Simulation summary

Within r2SCAN-D4/SMD//B3LYP-D4, SiGe cluster model SiH(GeH3)2-H undergoing Si-H oxidation by H2SO5 in water (microsolvated by 3 additional waters, 1 M etchant with its components preassociated, oxidation in a single step) (remark: this method missed its lab check; the change with temperature is unreliable; B3LYP-D4 and ωB97M-V disagree, so the saddle may be misplaced) is found to have a base-10 logarithm of the per-bond Eyring rate in s⁻¹ at 80 °C and a pre-associated etchant concentration of 1 mol L⁻¹ of 1.1 and a base-10 logarithm of the per-bond Eyring rate in s⁻¹ at 130 °C and a pre-associated etchant concentration of 1 mol L⁻¹ of 1.5.
Within ωB97M-V/C-PCM//B3LYP-D4, the aqueous cleavage of the Si-O bond of Si(OH)2-O in the ring Si(OH)2O(SiH2O)4 (a cluster model of SiO2) by H2F3⁻ (3 further explicit waters, etchant at 1 mol/L, associative path) (remark: this method missed its lab check; the change with temperature is unreliable) is found to have a lg(k/s⁻¹) per bond from Eyring theory at 80 °C and c(etchant) = 1 mol/L of 4.5.
the Si(OH)3-NHSi(NH2)3 + H3O⁺ acid hydrolysis reaction in water (Si–N cleavage, silicon nitride cluster model) (1 M etchant, 3 more waters treated explicitly, associative channel) was studied in ωB97M-V/C-PCM//B3LYP-D4 (remark: this method missed its lab check; the change with temperature is unreliable; ωB97M-V's Si-N barriers are far below those from measured etch rates), where its lg(k/s⁻¹) per bond from Eyring theory at 80 °C and c(etchant) = 1 mol/L equals 4.8 and its lg(k/s⁻¹) per bond from Eyring theory at 160 °C and c(etchant) = 1 mol/L equals 6.2.
Within r2SCAN-D4/SMD//B3LYP-D4, cleavage of the Si-C bond in Si(OH)3-CH2F by aqueous HF2⁻, a cluster model for as-deposited and plasma-treated low-k dielectrics (1 M etchant, 3 more waters treated explicitly, associative channel) (remark: this method missed its lab check; the change with temperature is unreliable; B3LYP-D4 and ωB97M-V disagree, so the saddle may be misplaced) is found to have a lg(k/s⁻¹) per bond from Eyring theory at 80 °C and c(etchant) = 1 mol/L of -6.2.
Within ωB97M-V/C-PCM//B3LYP-D4, the aqueous cleavage of the Si-H bond of Si(GeH3)3-H (a cluster model of SiGe) by NH2O⁻ (3 further explicit waters, etchant at 1 mol/L, associative path) (remark: this method missed its lab check; the change with temperature is unreliable) is found to have a lg(k/s⁻¹) per bond from Eyring theory at 80 °C and c(etchant) = 1 mol/L of 0.1.
the aqueous cleavage of the Si-O bond of Si(OH)3-OAs(OH)2 (a cluster model of arsenic-doped oxide) by H3PO4 with H3O⁺ (extra explicit H2O: 3, etchant: 1 mol/L, preassociated, mechanism: associative) was studied in PBE0-D3(BJ)/SMD//B3LYP-D4 (remark: this method missed its lab check; the change with temperature is unreliable), where its base-10 logarithm of the per-bond Eyring rate in s⁻¹ at 80 °C and a pre-associated etchant concentration of 1 mol L⁻¹ equals 3.3 and its base-10 logarithm of the per-bond Eyring rate in s⁻¹ at 160 °C and a pre-associated etchant concentration of 1 mol L⁻¹ equals 3.0.
Within r2SCAN-D4/SMD//B3LYP-D4, the aqueous cleavage of the Si-H bond of Si(SiH3)3-H (a cluster model of silicon) by OH⁻ (no further explicit waters, etchant at 1 mol/L, associative path) (remark: this method missed its lab check; the change with temperature is unreliable; with so few waters the barrier may be far off) is found to have a lg(k/s⁻¹) per bond from Eyring theory at 80 °C and c(etchant) = 1 mol/L of 6.5.
the aqueous cleavage of the Si-H bond of Si(SiH3)(OH)2-H (a cluster model of silicon) by NH2O⁻ (3 further explicit waters, etchant at 1 mol/L, associative path) was studied in PBE0-D3(BJ)/SMD//B3LYP-D4 (remark: this method missed its lab check; the change with temperature is unreliable; a lower path may exist), where its lg(k/s⁻¹) per bond from Eyring theory at 80 °C and c(etchant) = 1 mol/L equals 2.7.
Within LC-ωPBE-D3(BJ)/SMD//B3LYP-D4, the aqueous cleavage of the Si-O bond of Si(OSi(OH)3)(OH)2-OSi(OH)3 (a cluster model of SiO2) by water (helped by H3PO4) (1 M etchant, 3 more waters treated explicitly, associative channel) (remark: this method missed its lab check; the change with temperature is unreliable) is found to have a lg(k/s⁻¹) per bond from Eyring theory at 80 °C and c(etchant) = 1 mol/L of -0.1 and a lg(k/s⁻¹) per bond from Eyring theory at 160 °C and c(etchant) = 1 mol/L of -0.2.
B-O bond cleavage in B(OH)2-OSi(OH)3 (a borosilicate glass cluster model) by F⁻ in aqueous solution (1 M etchant, 4 more waters treated explicitly, associative channel) was studied in LC-ωPBE-D3(BJ)/SMD//B3LYP-D4 (remark: this method missed its lab check; the change with temperature is unreliable), where its lg(k/s⁻¹) per bond from Eyring theory at 80 °C and c(etchant) = 1 mol/L equals 2.1.
Within r2SCAN-D4/SMD//B3LYP-D4, the scission by HF(aq) with H3PO4(aq) of the Si–N bond in the Si(NHSiH3)(OH)2-NHSiH3 cluster model of SiN_x (extra explicit H2O: 3, etchant: 1 mol/L, preassociated, mechanism: associative) (remark: this method missed its lab check; the change with temperature is unreliable; ωB97M-V's Si-N barriers are far below those from measured etch rates) is found to have a base-10 logarithm of the per-bond Eyring rate in s⁻¹ at 80 °C and a pre-associated etchant concentration of 1 mol L⁻¹ of 6.6 and a base-10 logarithm of the per-bond Eyring rate in s⁻¹ at 160 °C and a pre-associated etchant concentration of 1 mol L⁻¹ of 5.7.
Within r2SCAN-D4/SMD//B3LYP-D4, the aqueous silicon oxynitride etch step in which water breaks the Si-N bond of the model cluster Si(OSiH3)(NH2)2-NHSiH3 with the help of H3PO4 (1 M etchant, 3 more waters treated explicitly, associative channel) (remark: this method missed its lab check; the change with temperature is unreliable; probably overstates the barrier, as another protonated group would leave first; another of the molecules may react from a side branch more easily; ωB97M-V's Si-N barriers are far below those from measured etch rates) is found to have a lg(k/s⁻¹) per bond from Eyring theory at 80 °C and c(etchant) = 1 mol/L of 4.5 and a lg(k/s⁻¹) per bond from Eyring theory at 160 °C and c(etchant) = 1 mol/L of 5.9.
the aqueous cleavage of the Si-Br bond of Si(SiH3)3-Br (a cluster model of silicon after a halogen's etch) by HF2⁻ (no further explicit waters, etchant at 1 mol/L, associative path) was studied in PBE0-D3(BJ)/SMD//B3LYP-D4 (remark: this method missed its lab check; the change with temperature is unreliable; rough, as its top isn't a saddle; with so few waters the barrier may be far off), where its lg(k/s⁻¹) per bond from Eyring theory at 80 °C and c(etchant) = 1 mol/L equals 7.2.
Within ωB97M-V/C-PCM//B3LYP-D4, water attack on the Ge-H bond of the GeH2(GeH3)-H cluster (model for Ge), aided by H3PO4, in aqueous solution (extra explicit H2O: 3, etchant: 1 mol/L, pathway: direct, no adduct) (remark: this method missed its lab check; the change with temperature is unreliable; ωB97M-V's barriers for Ge and SiGe are far above those from measured etch rates) is found to have a lg(k/s⁻¹) per bond from Eyring theory at 80 °C and c(etchant) = 1 mol/L of -13.8 and a lg(k/s⁻¹) per bond from Eyring theory at 160 °C and c(etchant) = 1 mol/L of -10.5.
Within ωB97M-V/C-PCM//B3LYP-D4, the cleavage of the In–O bond by aqueous Cl⁻ in the In(OH)2(H2O)-OIn(OH)2(H2O) cluster model of In2O3 (3 additional explicit H₂O, etchant at 1 mol L⁻¹, path starting with binding of the new group at the metal center) (remark: this method missed its lab check; the change with temperature is unreliable; the metal has fewer neighbors than in many solids, so may react far more easily than its film; the metal may hold too few waters; ωB97M-V's barriers on metals are below measured ones; forms with a further bridge, which can be much lower, were left out) is found to have a lg(k/s⁻¹) per bond from Eyring theory at 80 °C and c(etchant) = 1 mol/L of 6.5.
Within r2SCAN-D4/SMD//B3LYP-D4, H3PO4-mediated W–O bond scission in the WO3 model cluster WO2(OH)-OWO2OH in water (3 additional explicit H₂O, etchant at 1 mol L⁻¹, path starting with binding of the new group at the metal center) (remark: this method missed its lab check; the change with temperature is unreliable; the metal has fewer neighbors than in many solids, so may react far more easily than its film; the metal may hold too few waters; ωB97M-V's barriers on metals are below measured ones; forms with a further bridge, which can be much lower, were left out) is found to have a lg(k/s⁻¹) per bond from Eyring theory at 80 °C and c(etchant) = 1 mol/L of 5.4 and a lg(k/s⁻¹) per bond from Eyring theory at 160 °C and c(etchant) = 1 mol/L of 6.7.
Within ωB97M-V/C-PCM//B3LYP-D4, the HF-mediated splitting of the Ti–O bond in the Ti(OSiH3)2(OH)-OSiH3 cluster model of titanium silicate in aqueous media (3 additional explicit H₂O, etchant at 1 mol L⁻¹, path starting with binding of the new group at the metal center) (remark: this method missed its lab check; the change with temperature is unreliable; the metal has fewer neighbors than in many solids, so may react far more easily than its film; the metal may hold too few waters; ωB97M-V's barriers on metals are below measured ones; forms with a further bridge, which can be much lower, were left out) is found to have a lg(k/s⁻¹) per bond from Eyring theory at 80 °C and c(etchant) = 1 mol/L of 4.8.
Within LC-ωPBE-D3(BJ)/SMD//B3LYP-D4, the aqueous silicon oxynitride etch step in which water breaks the Si-O bond of the model cluster Si(NH2)(OH)2-OSiH3 with the help of NH3 (1 M etchant, 3 more waters treated explicitly, associative channel) (remark: this method missed its lab check; the change with temperature is unreliable; probably overstates the barrier, as another protonated group would leave first) is found to have a lg(k/s⁻¹) per bond from Eyring theory at 80 °C and c(etchant) = 1 mol/L of 3.0.
the aqueous-phase hydrolysis of the Ge-Si linkage by H3O⁺ in the GeH3-SiH3 cluster representing SiGe (extra explicit H2O: 3, etchant: 1 mol/L, pathway: direct, no adduct) was studied in DLPNO-CCSD(T)/CBS//B3LYP-D4 plus ωB97M-V/SMD solvation (remark: this method missed its lab check; the change with temperature is unreliable; ωB97M-V's barriers for Ge and SiGe are far above those from measured etch rates), where its lg(k/s⁻¹) per bond from Eyring theory at 80 °C and c(etchant) = 1 mol/L equals -20.3 and its lg(k/s⁻¹) per bond from Eyring theory at 160 °C and c(etchant) = 1 mol/L equals -15.7.
Si-O scission by OH⁻(aq) in SiF3-OGa(OH)2(H2O) (Ga silicate cluster) (1 M etchant, 3 more waters treated explicitly, associative channel) was studied in PBE0-D3(BJ)/SMD//B3LYP-D4 (remark: this method missed its lab check; the change with temperature is unreliable; the vibrations don't confirm a saddle; the metal has fewer neighbors than in many solids, so may react far more easily than its film; the metal may hold too few waters; forms with a further bridge, which can be much lower, were left out), where its lg(k/s⁻¹) per bond from Eyring theory at 80 °C and c(etchant) = 1 mol/L equals 8.2.
Within ωB97M-V/C-PCM//B3LYP-D4, the aqueous cleavage of the Si-C bond of Si(OH)3-CH3 (a cluster model of a low-k organosilicate) by F⁻ (6 further explicit waters, etchant at 1 mol/L, associative path) (remark: this method missed its lab check; the change with temperature is unreliable) is found to have a lg(k/s⁻¹) per bond from Eyring theory at 80 °C and c(etchant) = 1 mol/L of -10.8.
Si–C bond scission in Si(OH)F2–CH3 (low-k SiCOH cluster model) by HF together with H3O⁺ in water (extra explicit H2O: 3, etchant: 1 mol/L, preassociated, mechanism: associative) was studied in PBE0-D3(BJ)/SMD//B3LYP-D4 (remark: this method missed its lab check; the change with temperature is unreliable), where its base-10 logarithm of the per-bond Eyring rate in s⁻¹ at 80 °C and a pre-associated etchant concentration of 1 mol L⁻¹ equals -10.8.
aqueous etching of the Hf-O bond in a Hf(OH)3-OY(OH)2(H2O) cluster modelling doped or mixed HfO2 by HF assisted by H3O⁺ (via initial addition of the incoming ligand to the metal, 1 M etchant as a preformed complex, 3 added explicit waters) was studied in ωB97M-V/C-PCM//B3LYP-D4 (remark: this method missed its lab check; the change with temperature is unreliable; the metal has fewer neighbors than in many solids, so may react far more easily than its film; the metal may hold too few waters; ωB97M-V's barriers on metals are below measured ones; forms with a further bridge, which can be much lower, were left out), where its base-10 logarithm of the per-bond Eyring rate in s⁻¹ at 80 °C and a pre-associated etchant concentration of 1 mol L⁻¹ equals 4.6.
the aqueous-phase hydrolysis of the Mo-O linkage by H3O⁺ in the MoO2(OH)-OMoO2OH cluster representing MoO3 (3 additional explicit water molecules, 1 M etchant, hydrolysis) was studied in ωB97M-V/C-PCM//B3LYP-D4 (remark: this method missed its lab check; the change with temperature is unreliable; the metal has fewer neighbors than in many solids, so may react far more easily than its film; the metal may hold too few waters; ωB97M-V's barriers on metals are below measured ones; forms with a further bridge, which can be much lower, were left out), where its lg(k/s⁻¹) per bond from Eyring theory at 80 °C and c(etchant) = 1 mol/L equals 5.9 and its lg(k/s⁻¹) per bond from Eyring theory at 160 °C and c(etchant) = 1 mol/L equals 5.3.
Within r2SCAN-D4/SMD//B3LYP-D4, the aqueous cleavage of the Ge-Si bond of Ge(OH)F2-SiH3 (a cluster model of SiGe) by F⁻ (3 further explicit waters, etchant at 1 mol/L, associative path) (remark: this method missed its lab check; the change with temperature is unreliable; ωB97M-V's barriers for Ge and SiGe are far above those from measured etch rates) is found to have a lg(k/s⁻¹) per bond from Eyring theory at 80 °C and c(etchant) = 1 mol/L of -8.5.
H3PO4-mediated In–As bond scission in the InAs model cluster InCl2(H2O)-AsH2 in water (3 additional explicit H₂O, etchant at 1 mol L⁻¹, path starting with binding of the new group at the metal center) was studied in r2SCAN-D4/SMD//B3LYP-D4 (remark: this method missed its lab check; the change with temperature is unreliable; the metal has fewer neighbors than in many solids, so may react far more easily than its film; the metal may hold too few waters; ωB97M-V's barriers on metals are below measured ones), where its lg(k/s⁻¹) per bond from Eyring theory at 80 °C and c(etchant) = 1 mol/L equals 3.7 and its lg(k/s⁻¹) per bond from Eyring theory at 160 °C and c(etchant) = 1 mol/L equals 4.2.
Within r2SCAN-D4/SMD//B3LYP-D4, the oxidation of the Si-H linkage of cluster SiH2(NH2)-H (H-rich nitride/polysilazane model) by H2O2 in H2O (microsolvated by 3 additional H2O, c(etchant) = 1 mol/L, oxidation in multiple steps) (remark: this method missed its lab check; the change with temperature is unreliable; probably overstates the barrier, as another protonated group would leave first) is found to have a lg(k/s⁻¹) per bond from Eyring theory at 80 °C and c(etchant) = 1 mol/L of 1.8.
the aqueous oxidation of the Si-H bond of Si-H on the dimer of a nine-atom cage cut from Si(100) and capped with H (a cluster model of silicon) by H2O2 with F⁻ (+3 explicit H2O, [preassociated etchant] = 1 M, stepwise oxidation) was studied in ωB97M-V/C-PCM//B3LYP-D4 (remark: this method missed its lab check; the change with temperature is unreliable), where its base-10 logarithm of the per-bond Eyring rate in s⁻¹ at 80 °C and a pre-associated etchant concentration of 1 mol L⁻¹ equals -7.3.
the aqueous cleavage of the Si-O bond of SiH2(OSiH3)-OSiH3 (a cluster model of hydrogen silsesquioxane) by F⁻ (3 further explicit waters, etchant at 1 mol/L, associative path) was studied in ωB97M-V/C-PCM//B3LYP-D4 (remark: this method missed its lab check; the change with temperature is unreliable; rough, as its top isn't a saddle), where its lg(k/s⁻¹) per bond from Eyring theory at 80 °C and c(etchant) = 1 mol/L equals 1.2.
the aqueous cleavage of the Si-N bond of Si(NH2)3-NH2 (a cluster model of silicon nitride) by water (4 further explicit waters, in pure water, associative path) was studied in DLPNO-CCSD(T)/CBS//B3LYP-D4 plus ωB97M-V/SMD solvation (remark: this method missed its lab check; the change with temperature is unreliable; ωB97M-V's Si-N barriers are far below those from measured etch rates), where its log10 of the pseudo-first-order Eyring rate constant per bond in s⁻¹ at 80 °C in pure water equals -1.1 and its log10 of the pseudo-first-order Eyring rate constant per bond in s⁻¹ at 160 °C in pure water equals -0.2.
Within ωB97M-V/C-PCM//B3LYP-D4, the aqueous oxidation of the Si-Sb bond of Si(OH)3-SbH2 (a cluster model of antimony-doped silicon) by peracetic acid (3 further explicit waters, etchant at 1 mol/L, one-step oxidation) (remark: this method missed its lab check; the change with temperature is unreliable) is found to have a lg(k/s⁻¹) per bond from Eyring theory at 80 °C and c(etchant) = 1 mol/L of -0.5.
Within r2SCAN-D4/SMD//B3LYP-D4, the aqueous oxidation of the Si-Ge bond of Si(GeH3)2F-GeH3 (a cluster model of SiGe) by HO2⁻ (3 further explicit waters, etchant at 1 mol/L, multistep oxidation) (remark: this method missed its lab check; the change with temperature is unreliable; another of the molecules may react from a side branch more easily; ωB97M-V's barriers for Ge and SiGe are far above those from measured etch rates) is found to have a lg(k/s⁻¹) per bond from Eyring theory at 80 °C and c(etchant) = 1 mol/L of 7.7.